Within DFT-r2SCAN, an O atom (bonded to 2 In and 1 Ga at 1.84 to 2.15 Å) in low-density amorphous InGaZnO4 (5.53 g/cm³) (defect-free, quenched sample 6) (remark: such values missed their lab check; a learned potential made the glass) is found to have a ¹⁷O NMR quadrupolar coupling parameter C_Q of 4.95 MHz and an asymmetry parameter η of the electric field gradient tensor of 0.33.